TiCaN₂ (P2/c, monoclinic) / HSE / computed band gap 1.1 eV